Computed values

1. Nb₃B₄ in Immm: PBEsol electronic DOS in a window of about ±0.2 eV centered on the Fermi energy 0.295 states/eV per atom